Calculated properties

Calculations on a Si dangling bond (backed by three N) with B in place of the Si near the interface of SiO2 on Si3N4 (2.0 Å into the amorphous Si3N4 from interface 1) with HISS (remark: one site in one model; not checked against measurements) yield a passivation reaction energy (negative if exothermic) exchanging atoms with α-rhombohedral B and Si (Fermi level at mid-gap of amorphous Si3N4) of -1.14 eV.